Simulation summary

| Crystal | Case | Method | Remark | Result |
|---|---|---|---|---|
| amorphous SiO2 with 4.1 OH/nm² | reaction O-H* + O-BCl2* → (O)2BCl* + HCl (later ligand exchange; following O-H* + BCl3 → O-BCl2* + HCl; the grafted B is bonded to one O and one OH of the surface), in-plane supercell area 1.45 nm² | rev-vdW-DF2//r2SCAN+rVV10 | r2SCAN+rVV10 missed its lab check on barriers; one patch of a glass that a learned potential made | activation barrier 0.51 eV; reverse barrier (from the adsorbed products) 0.87 eV |
| H-covered Si(001)-2×1, strained by −3.0% in its plane | reaction Si3H8(g) + H* → SiH3* + Si2H6(g) (exchange with a surface group; the molecule's Si atom gives one of its own H atoms to the leaving group, and takes the surface's) at a surface Si atom, 2.22 nm² cell | rev-vdW-DF2//r2SCAN+rVV10 | not checked against measurements; a higher saddle may lie on the way; a lower path may exist | activation barrier (from the adsorbed state) 1.77 eV; transition-state energy (relative to the separated reactants) 1.37 eV; reverse barrier (from the adsorbed products) 1.92 eV; overall barrier (largest rise from any state to a later one, desorption included) 1.77 eV |